{"formula": "a-HfO2 with an OH site density of 6.7 sites/nm²", "case": "reaction OctSH → C8H17S* + H* (by S-H scission; OctSH = 1-octanethiol), cell footprint 2.39 nm²", "xc": "ωB97M-V//r2SCAN+rVV10", "remark": "not checked against measurements; one patch of a glass that a learned potential made; the product is barely a minimum", "energy change of reaction from isolated reactants to adsorbed products [eV]": -1.15}
{"formula": "a-Al2O3 with an OH site density of 7.2 sites/nm²", "case": "reaction [C6H5O3P]H* + MoCl5 → [C6H5O3P]MoCl4* + HCl at a full inhibitor layer of phenylphosphonic acid (bound by PhPO3H2 + OH* → PC6H6O3* + H2O; 3.6 per nm²), cell footprint 1.11 nm²", "xc": "r2SCAN+rVV10", "remark": "one patch of a glass that a learned potential made; the slab has a lower form", "reacting H-Cl distance at the transition state [Å]": 1.42, "reacting Mo-O distance at the transition state [Å]": 2.08, "reacting O-H distance at the transition state [Å]": 1.42, "reacting Mo-Cl distance at the transition state [Å]": 2.53}
{"formula": "p(2×2) asymmetric-dimer structure of clean Ge(100)", "case": "reaction Si2H6 → SiH3* + SiH3*, cell footprint 1.28 nm²", "xc": "r2SCAN+rVV10", "remark": "not checked against measurements", "energy change of reaction from isolated reactants to adsorbed products [eV]": -1.75}
{"formula": "bare Rh(111)", "case": "reaction Ru(tmm)(CO)3 → C7H5O3Ru* + H* (by C-H scission; Ru(tmm)(CO)3 = tricarbonyl(trimethylenemethane)ruthenium) at a full inhibitor layer of aniline (bound by aniline → C6H6N* + ½ H2; 3.0 per nm²), less one molecule per cell,, 0.99 nm² cell, gas at 10 Pa", "xc": "transition-state theory on r2SCAN+rVV10", "remark": "not checked against measurements; assumes that the H is carried off; r2SCAN+rVV10's magnetism here may be an artefact; with estimated vibrations", "log₁₀ of the net reaction rate per surface site (s⁻¹) at 150 °C, side reactions ignored": 1.3, "log₁₀ of the net reaction rate per surface site (s⁻¹) at 250 °C, side reactions ignored": 0.6, "log₁₀ of the net reaction rate per surface site (s⁻¹) at 350 °C, side reactions ignored": 0.1}